Simulation summary

Compound & Space group & Case & Method & Remark & out-of-plane strain normal to (010) [%] \\
\hline
monoclinic tungsten manganese cobalt phosphide W3MnCo4P4 & Pm, monoclinic & +1.6% biaxial strain in the (010) plane & DFT-PBEsol & doubtful & -1.972 \\